Computed values

| compound | symmetry | theory | volume [Å³/atom] |
|---|---|---|---|
| HfInPt4Zn2 | P4/mmm, no. 123 | r²SCAN | 16.1 |
| LaSc3Ag4 | P4/mmm | r²SCAN | 21.9 |
| BaCaF2 | R-3m | r²SCAN | 26.3 |
| InPt2SnSr | P4/nmm, no. 129 | r²SCAN | 23.2 |
| CaFeSi | Cmme, no. 67 | r2SCAN+rVV10 | 19.0 |
| RuI2Cl | Amm2 | r2SCAN+rVV10 | 30.0 |
| Ba5Si6 | Cmmm, no. 65 | r²SCAN | 29.7 |
| MoNb4Si3 | I4/mcm, no. 140 | r²SCAN | 15.6 |